Simulation summary

Within rev-vdW-DF2, the band of the umbrella of SiH3 bonded to Si (2 modes per cell) at the reacting site after the step Si2H6(g) → SiH3* + SiH3* (at the two atoms of one dimer (bare Si and bare Si)) on otherwise H-covered Si(001)-2×1 (2.4 nm² cell) (remark: not checked against measurements; the product may have lower forms) is found to have an out-of-plane IR intensity per cell of 190 km/mol.

The band of the umbrella of CH3 bonded to N (6 modes per cell) at the reacting site after the step Ge-H* + Hf(NMe2)4 → Ge-Hf(NMe2)3* + HNMe2 on Ge(100)-(2×1) with the dangling bond of each dimer atom saturated by H (A_cell = 1.3 nm²) was studied in PBEsol (remark: not checked against measurements; the product may have lower forms; rough, from few k-points), where its integrated IR absorption intensity per cell, summed over both in-plane polarisations equals 53 km/mol.

The band of the antisymmetric deformation of CH3 bonded to N (mixed with the umbrella of CH3 bonded to N; 8 modes per cell) at the reacting site after the step N-H* + SiMe2(NMe2)2 → N-SiMe(NMe2)2* + CH4 on β-Si3N4(0001) with 6.0 NH2 and 6.0 NH per nm² (1.5 nm² cell) was studied in PBEsol (remark: not checked against measurements; the product may have lower forms), where its out-of-plane IR intensity per cell equals 41 km/mol.

Within r²SCAN+rVV10, the band of the umbrella of CH3 bonded to C (mixed with the wag of CH2 bonded to C and N; 3 modes per cell) at the reacting site after the step O-H* + Hf(NEtMe)4 → O-Hf(NEtMe)3* + HNEtMe on amorphous SiO2 with 4.1 OH per nm² (1.5 nm² cell) (remark: not checked against measurements; one small patch, and a learned potential made the glass; the product may have lower forms) is found to have an out-of-plane IR intensity per cell of 7.3 km/mol.

The band of the bend of GeH bonded to Ge and two Si (2 modes per cell) at the reacting site after the step Si-H* + MoO2Cl2 → Si-MoO2Cl* + HCl on hydrogen-terminated Si₀.₅Ge₀.₅(100) (2×1 reconstruction, one hydrogen atom at each end of every dimer) (A_cell = 1.2 nm²) was studied in PBEsol (remark: not checked against measurements; one random arrangement of the alloy; the product may have lower forms; rough, from few k-points), where its integrated IR absorption intensity per cell, summed over both in-plane polarisations equals 870 km/mol.

The band of the Hf-O stretch of OH bonded to Hf (mixed with the torsion of OH bonded to Hf; 2 modes per cell) at the reacting site before the step O-H* + HfI4 → O-HfI3* + HI on hydroxylated m-HfO₂(-111) with 2.3 terminal and 2.3 bridging OH groups per nm² (A_cell = 1.3 nm²) was studied in r²SCAN+rVV10 (remark: not checked against measurements; less sure, as it couples to atoms that were held), where its out-of-plane IR intensity per cell equals 100 km/mol.

Within PBEsol, the band of the N-H stretch of NH bonded to N and two Ru (one mode per cell) at the reacting site after the step N2H4 → NHNH2* + H* (N2H4 dissociates at a bond to H) on clean Ru(0001) (A_cell = 1.0 nm²) (remark: not checked against measurements; the product may have lower forms) is found to have an out-of-plane IR intensity per cell of 3.0 km/mol.

The band of the Al-O stretch of OH bonded to two Al (mixed with the motion of the slab's own bonds; one mode per cell) at the reacting site before the step O-HfCl3* + H2O → O-HfCl2(OH)* + HCl (earlier: HfCl4 binds at O-H and loses Cl as HCl) on α-Al₂O₃(0001) (hydroxylated, bridging OH: 15.3 nm⁻²) (A_cell = 1.4 nm²) was studied in PBEsol (remark: not checked against measurements; less sure, as it couples to atoms that were held; rough, from few k-points), where its integrated IR absorption intensity per cell, summed over both in-plane polarisations equals 270 km/mol.

The band of the in-plane vibration of H bonded to three Mo (mixed with the up-and-down vibration of H bonded to three Mo; 2 modes per cell) at the reacting site after the step NH3 → NH2* + H* (NH3 dissociates at a bond to H) on bare Mo(110) (1.1 nm² cell) was studied in rev-vdW-DF2 (remark: not checked against measurements; the product may have lower forms), where its out-of-plane IR intensity per cell equals 0.2 km/mol.

The band of the O-H stretch of weakly hydrogen-bonded OH bonded to three Mg (3 modes per cell) at the reacting site after the step O-H* + SiMe3(NMe2) → O-SiMe3* + HNMe2 on hydroxylated MgO(111), with 13.1 bridging OH per nm² (A_cell = 0.9 nm²) was studied in rev-vdW-DF2 (remark: not checked against measurements; the product may have lower forms), where its out-of-plane IR intensity per cell equals 74 km/mol.